crystal & symmetry & method & Debye temperature (elastic) [K] & experiment \\
\hline
In$_2$GaSb$_3$ & P3m1 & DFT (PBEsol) & 208.4 & - \\
Au$_6$Mg$_3$Ca$_2$Li & Cmmm & MACE-MPA-0 (machine-learned potential) & 187.8 & - \\
CdAg$_2$GeS$_2$Te$_2$ & C2 & MACE-MPA-0 (machine-learned potential) & 165.2 & - \\
NiIrScY & F$\bar{4}$3m & DFT (PBEsol) & 276.9 & - \\
GaCdPt$_2$ & P4/mmm & HSE06 hybrid DFT & 235.5 & - \\
SnCdNa$_2$Te$_4$ & I$\bar{4}$ & DFT (PBEsol) & 100.7 & - \\
Sn$_3$SrO$_4$ & P$\bar{6}$2c & DFT (PBEsol) & 244.8 & - \\
GaP & Cmc2$_1$ & DFT (PBEsol) & 432.1 & GaP (zincblende, F-43m): Debye temperature 450 K \\